Computed values

According to rVV10, CH2ClI in Pna21 (+0.5% biaxial strain in the (001) plane) has an electron effective mass of 1.22 electron masses. According to PBEsol, Li2SrSe2 in P-3m1 has an electron effective mass of 0.61 electron masses. At the PBEsol+U level, Be2Zn2STe3 in Pmm2 shows an electron effective mass of 0.34 electron masses. According to mBJ, Sn3GeO8 in Pmmm has an electron effective mass of 0.26 electron masses. According to PBEsol, Ba3SnO4 in Amm2 (remark: doubtful: two programs disagree under PBEsol) has an electron effective mass of 1.05 electron masses. At the SCAN level, CaTaNO2 in P4mm shows an electron effective mass of 0.61 electron masses. According to WC, ZnMnF6 in P312 has an electron effective mass of 1.95 electron masses. At the AM05 level, Al2Ga3N3As2 in C2 shows an electron effective mass of 0.12 electron masses.